{"compound": "complex of one Hf-site La dopant and one O vacancy at the (011)-oriented head-to-tail 90° domain wall of polar orthorhombic Hf0.5Zr0.5O2 (Pca21)", "system": "a twin that exchanges b and c, by the operation (a,c,b), cations ordered in planes that alternate along a, charge +1, defect at (0, 0, 0) and (0.25, -0.25, -0.25) of the non-polar parent's cell, 3-fold O site, one defect per 75 Å² of wall, wall moving with oxygen staying in its cation tetrahedron", "method": "LDA on r²SCAN+rVV10 geometries", "remark": "not checked against measurements", "barrier for the same area of wall without the defect [eV]": 0.088}